Simulation summary

Q: What does SCAN give for ordered Ta0.75Nb0.25N in #15 (remark: doubtful: it includes the strain energy of another functional's geometry)?
A: The energy relative to the Imm2 order is -1.747 meV/atom.

Q: What does PET-MAD-S 1.6 (machine-learned potential) give for O4TiW in #65 (remark: without LO-TO splitting)?
A: The top optical phonon is 694 cm⁻¹.

Task: estimate the PBEsol result for ordered In0.4Ga0.4Al0.2N in #44 ((001)-plane biaxial strain: -1%).
Answer: hole mass (harmonic mean over directions) 0.273 m_e, energy relative to the unstrained cell 1.725 meV/atom and mean in-plane stress, positive in tension -2.132 GPa

Task: estimate the PBEsol result for Co2FeNi in #123.
Answer: net moment 1.58 μB per atom

Q: What does HSE06@PBE give for IrNa4O6Ru in #5 (+1.5% [100] uniaxial strain)?
A: The theoretical band gap is 0.93 eV.

Q: What does PBE give for hexagonal GaN (ε_biax = +3% in the (11-20) plane, all other strains zero)?
A: The lowest optical phonon at the zone centre (negative if imaginary) is 135.6 cm⁻¹.

Q: What does SevenNet-l3i5 (machine-learned potential) give for MoN2Nb in #156?
A: The energy of formation is -0.70 eV per atom.

Task: estimate the r2SCAN+D3(BJ)-ATM result for SrHgPCl in Pmm2.
Answer: lowest optical phonon at the zone centre (negative if imaginary) 41.67 cm⁻¹

Task: estimate the PET-OMat-S (machine-learned potential) result for K3ZnH5 in I4/mcm (+0.75% biaxial strain in the (100) plane).
Answer: energy relative to the unstrained cell 0.209 meV/atom and mean in-plane stress, positive in tension 0.249 GPa

Task: estimate the PBE+U result for CuV2O4 in P-1.
Answer: lattice constant a 5.964 Å, lattice constant b 6.015 Å and lattice constant c 6.018 Å

Task: estimate the MACE-MPA-0 (machine-learned potential) result for Fe3Mn3N2Zr2 in #115.
Answer: lowest optical phonon at the zone centre (negative if imaginary) 99.49 cm⁻¹

Task: estimate the rVV10 result for a 2D sheet of PbSe2TeZr.
Answer: theoretical band gap 0.00 eV

Q: What does rSCAN give for RhSn in #198 (-1% [110] uniaxial strain)?
A: The theoretical band gap is 0.00 eV.

Task: estimate the HSE06 result for cuprite (Cu2O) (-3% [111] uniaxial strain).
Answer: theoretical smallest direct gap 2.042 eV
As measured, unstrained Cu2O (Pn-3m) has a band gap of 2.1 eV (direct).

Q: What does SevenNet-0 (machine-learned potential) give for AlAsCd3Pt3 in #25?
A: The energy of formation is -0.34 eV per atom.

Task: estimate the r2SCAN+SOC result for CrMo3N4 in #187 ((0001)-plane biaxial strain: +1.6%).
Answer: density of states within about 0.2 eV of the Fermi level 0.531 states/eV per atom, energy relative to the unstrained cell 10.35 meV/atom and mean in-plane stress, positive in tension 10.46 GPa

Q: What does PBEsol give for LaNi5 in P6/mmm (on the lattice of LuNi5)?
A: The density of states within about 0.2 eV of the Fermi level is 0.987 states/eV per atom, the spin polarisation near the Fermi level is -18.72 % and the largest spin moment on one atom is 0.278 μB.

Q: What does rigid-ion Morse (force field) give for ordered Ba0.5Sr0.5TiO3 in #38 (remark: doubtful)?
A: The volume is 12.4 Å³ per atom.

Q: What does PBE+D3(BJ) give for Sn2SSe3 in Pm (+2.4% uniaxial strain along [001])?
A: The energy relative to the unstrained cell is 3.953 meV/atom and the uniaxial stress, positive in tension is 2.171 GPa.

Q: What does PBEsol give for ordered InP0.25Sb0.75 in #115?
A: The volume is 32.1 Å³ per atom.

Task: estimate the Stillinger-Weber (force field) result for ordered CdSe0.5Te0.5 in #115 ((001)-plane biaxial strain: +3%).
Answer: lowest optical phonon at the zone centre (negative if imaginary) 87.37 cm⁻¹

Q: What does PET-MAD-S 1.6 (machine-learned potential) give for ordered HgS0.5Se0.5 in #115 (-0.5% [001] uniaxial strain)?
A: The lowest optical phonon at the zone centre (negative if imaginary) is 25.23 cm⁻¹.

Task: estimate the LDA result for NaPd3 in #139 ((001)-plane biaxial strain: +1%).
Answer: density of states within about 0.2 eV of the Fermi level 1.206 states/eV per atom and mean Fermi velocity 1.995 10⁵ m/s

Task: estimate the PBE result for PtW3 in #221.
Answer: density of states within about 0.2 eV of the Fermi level 0.768 states/eV per atom, mean Fermi velocity 6.056 10⁵ m/s, shear modulus (Hill average) 121.6 GPa, Young's modulus (Hill average) 321.3 GPa, elastic constant C11 386.4 GPa and elastic constant C12 256.4 GPa